## MgLaYAl in F-43m, No. 216
SCAN results
remark: doubtful: it includes the strain energy of another functional's geometry
energy of formation: -0.30 eV per atom

## CaPbCdO2Br2 in Cm, No. 8
vdW-DF-C09 results
energy of formation: -1.97 eV per atom

## Hf3S3Se2Te in P3m1
HSE06+D3(BJ) results
remark: doubtful: it includes the strain energy of another functional's geometry
energy of formation: -1.59 eV per atom

## HfNbInAl in P4mm
PET-OMat-S (machine-learned potential) results
energy of formation: -0.19 eV per atom

## As2S2Se in R-3m
PET-OMat-S+D3(BJ) (machine-learned potential) results
energy of formation: -0.13 eV per atom

## ZrHfAg in P4/nmm
SG4 results
energy of formation: -0.05 eV per atom

## BaSrLuBiO6 in F-43m, No. 216
PBEsol results
energy of formation: -2.46 eV per atom

## MoNb2W3 in P4/mmm, No. 123
PET-MAD-S 1.6 (machine-learned potential) results
energy of formation: -0.01 eV per atom

## Ge4SSeTe2 in R-3m
PBEsol results
energy of formation: -0.16 eV per atom

## Sc2GeC in P63/mmc, No. 194
LDA results
energy of formation: -0.72 eV per atom

## Rb3KH4 in Cmmm, No. 65
OFR2 results
energy of formation: -0.23 eV per atom

## LaTaO4 in Cmc21
LDA results
energy of formation: -3.63 eV per atom

## SrCuInS3 in Cmcm
rSCAN results
remark: doubtful: it includes the strain energy of another functional's geometry
energy of formation: -1.16 eV per atom

## BaNa2HfSe3S in Cm
AM05 results
remark: doubtful: it includes the strain energy of another functional's geometry
energy of formation: -1.40 eV per atom

## BaYNO in P4/mmm, No. 123
TPSS results
energy of formation: -1.84 eV per atom

## NaHS in C2, No. 5
PET-OMAD-S (machine-learned potential) results
energy of formation: -0.69 eV per atom
lab value: NaHS (II, R-3m): formation enthalpy -56.5 kcal/mol, or -0.817 eV/atom

## CaZn4O5 in I4/mmm, No. 139
HSE06 results
energy of formation: -1.67 eV per atom

## Lu3ScS8 in P1, No. 1
HSE06 results
remark: doubtful: it includes the strain energy of another functional's geometry
energy of formation: -1.80 eV per atom

## CdPb3S2Se2 in Pmm2, No. 25
PET-OMAD-S (machine-learned potential) results
energy of formation: -0.51 eV per atom

## K2InLiTeSe in I212121, No. 24
PBEsol results
energy of formation: -0.76 eV per atom

## Ba2SrRuS6 in R-3
AM05 results
remark: not the ground state; doubtful: it includes the strain energy of another functional's geometry
energy of formation: -1.05 eV per atom

## CuP2 in P21/c, No. 14
PET-MAD-S 1.6 (machine-learned potential) results
energy of formation: -0.16 eV per atom
lab value: formation enthalpy -121 kJ/mol (298 K)

## Y4ScInN6 in Pm, No. 6
r²SCAN+D3(BJ) results
remark: doubtful: it includes the strain energy of another functional's geometry
energy of formation: -1.70 eV per atom

## ScNbGa in P4/nmm, No. 129
MACE-MPA-0 (machine-learned potential) results
energy of formation: -0.42 eV per atom

## FrK2F3 in P-3m1, No. 164
PBEsol results
energy of formation: -2.63 eV per atom

## Li2CdSnTe4 in I-4, No. 82
r2SCAN results
energy of formation: -0.68 eV per atom

## Ni3Zn3Si in R-3m, No. 166
r2SCAN results
energy of formation: -0.24 eV per atom

## Zn2Sn2PAs3 in C2
PBEsol results
energy of formation: -0.16 eV per atom

## MoRh2 in Cmcm
HSE06 results
remark: doubtful: it includes the strain energy of another functional's geometry
energy of formation: -0.27 eV per atom

## Zr3Ti3AgIn in R3, No. 146
r2SCAN results
energy of formation: -0.10 eV per atom

## TiNb3Mo2C3 in P3m1, No. 156
LDA results
remark: doubtful: it includes the strain energy of another functional's geometry
energy of formation: -0.47 eV per atom

## NbReSeTe3 in P3m1
HSE06 results
remark: doubtful: it includes the strain energy of another functional's geometry
energy of formation: -0.34 eV per atom